DFT results

BePb₃O₄ (No. 173) was studied in at 0 K, r²SCAN, where its max. clamped EO coefficient rij equals 4.46 pm/V, its n³r^S in the optimum orientation equals 52.8 pm/V and its maximum clamped n³r/ε (ε along the applied field) equals 2.79 pm/V.

WPO₄N (No. 36) was studied in at 0 K, r²SCAN, where its max. clamped EO coefficient rij equals 39.69 pm/V, its n³r^S in the optimum orientation equals 584.2 pm/V and its maximum clamped n³r/ε (ε along the applied field) equals 33.84 pm/V.

Within at 0 K, r²SCAN, RbKTa2O6 (R3m) is found to have a max. clamped EO coefficient rij of 73.32 pm/V, a n³r^S in the optimum orientation of 779.1 pm/V and a maximum clamped n³r/ε (ε along the applied field) of 8.49 pm/V.

Within at 0 K, r²SCAN, LiNaTe (No. 186) is found to have a max. clamped EO coefficient rij of 7.70 pm/V, a max. n³r^S of 87.5 pm/V and a maximum clamped electro-optic figure of merit n³r/ε (ε along the field) of 5.39 pm/V.

Al₂AsHTe (No. 156) was studied in at 0 K, PBEsol, where its max. clamped EO coefficient rij equals 2.44 pm/V, its max. n³r^S equals 45.9 pm/V and its maximum clamped n³r/ε (ε along the applied field) equals 5.22 pm/V.

Within at 0 K, r²SCAN, NbSbO4 (Cc) is found to have a max. clamped EO coefficient rij of 31.47 pm/V, a n³r^S in the optimum orientation of 431.7 pm/V and a maximum clamped n³r/ε (ε along the applied field) of 11.59 pm/V.

NaZrO₅P (No. 15) was studied in at 0 K, the Pockels tensor, where its max. clamped EO coefficient rij equals 0.00 pm/V, its maximum clamped n³r/ε (ε along the applied field) equals 0.00 pm/V and its n³r^S in the optimum orientation equals 0.0 pm/V.

LiAs₂PO₇ (No. 4) was studied in at 0 K, r²SCAN, where its max. clamped EO coefficient rij equals 11.90 pm/V, its n³r^S in the optimum orientation equals 58.5 pm/V and its maximum clamped n³r/ε (ε along the applied field) equals 7.00 pm/V.

InAgSiTe₄ (No. 7) was studied in at 0 K, r²SCAN+rVV10, where its max. clamped EO coefficient rij equals 8.33 pm/V, its max. n³r^S equals 240.0 pm/V and its maximum clamped electro-optic figure of merit n³r/ε (ε along the field) equals 20.49 pm/V.

Within at 0 K, the Pockels tensor, K₄Ge₂SiTe₆ (No. 2) is found to have a max. clamped EO coefficient rij of 0.00 pm/V, a maximum clamped n³r/ε (ε along the applied field) of 0.00 pm/V and a n³r^S in the optimum orientation of 0.0 pm/V.

BaKP (No. 216) was studied in at 0 K, r²SCAN, where its max. clamped EO coefficient rij equals 11.43 pm/V, its n³r^S in the optimum orientation equals 144.4 pm/V and its maximum clamped n³r/ε (ε along the applied field) equals 14.60 pm/V.

Within at 0 K, r²SCAN, CuPt-ordered GaAlAs2 (R3m) is found to have a max. clamped EO coefficient rij of 2.12 pm/V, a maximum clamped electro-optic figure of merit n³r/ε (ε along the field) of 5.52 pm/V and a max. n³r^S of 65.2 pm/V.